Computed values

formula	symmetry	system	theory	remark	enthalpy of formation [eV atom⁻¹]	expt.
CuCoGe2	Pmn21	-	DFT (r2SCAN)	doubtful: it includes the strain energy of another functional's geometry	0.0	-
PbF2	Fm-3m	fluorite (C1) input geometry	DFT (PBE)	doubtful: it includes the strain energy of another functional's geometry	-2.4	formation enthalpy -2.3354 eV/atom (beta, 298.15 K)
Nb4TiC2N3	R3m	-	DFT (PBE)	-	-1.0	-
LiIn	Fd-3m	-	DFT (PBEsol)	-	-0.3	-
Al2YLaO6	P4/mmm	-	DFT (PBE)	-	-3.3	-
LuSi2TaO8	I-4m2	-	DFT (PBE)	doubtful: it includes the strain energy of another functional's geometry	-2.9	-
ordered AlP0.5As0.5	R3m	-	r²SCAN+D3(BJ)	-	-0.7	-
SnHf2SiO8	I-4m2	-	DFT (PBEsol)	-	-2.8	-
Mg3Sn5O8	P4mm	-	rev-vdW-DF2	-	-1.8	-
CoMoTi	Ima2	-	PW91	doubtful: it includes the strain energy of another functional's geometry	-0.2	-
VNb2TaO10	Pm	-	RPBE	doubtful: it includes the strain energy of another functional's geometry	-2.4	-
Cd3PAs	P-6m2	-	PET-OMAD-S (machine-learned potential)	-	0.0	-
tetradymite-type Sb2SeTe2	R-3m	-	r²SCAN+D3(BJ)	doubtful: it includes the strain energy of another functional's geometry	-0.2	-
theta-TaN	-	-	SCAN	doubtful: it includes the strain energy of another functional's geometry	-1.3	TaN (phase not stated): formation enthalpy -252 kJ/mol (298 K)
SnHfPb2O6	I4mm	-	AM05	-	-2.0	-
stannite SnMnCu2S4	-	-	DFT-LDA	-	-0.5	-
MnBaSb2	I4/mmm	-	SevenNet-l3i5 (machine-learned potential)	not the ground state	-0.5	-
PtCo3SiGe	Pm	-	revPBE	doubtful: it includes the strain energy of another functional's geometry	-0.2	-
InCuAuCo	F-43m	-	revPBE	doubtful: it includes the strain energy of another functional's geometry	0.2	-
WNb2TaO8	Cmm2	-	RPBE	doubtful: it includes the strain energy of another functional's geometry	-2.3	-
InCsCl2	Cmcm	-	DFT (PBE)	-	-1.4	-
ZnSiO3	C2/m	-	PBE+D3(BJ)	-	-2.2	ZnSiO3 (orthorhombic, Pbca): formation enthalpy -1232 kJ/mol, or -2.554 eV/atom
Bi3SbTe6	R3m	-	DFT (r2SCAN)	doubtful: it includes the strain energy of another functional's geometry	-0.2	-
Al2RhLi	Fm-3m	-	DFT (PBE)	-	-0.7	-